Calculated properties

C2O4Tl2 (space group P21/c, #14)
functional: r2SCAN+rVV10
ΔEf: -1.15 eV per atom